Computed values

BaCrSb₂ [I4/mmm]
functional: WC
magnetic moment: 0.00 Bohr magnetons per atom

ordered Sc₀.₅Ga₀.₅N [P3m1]
functional: LDA
calculated E_g: 2.17 eV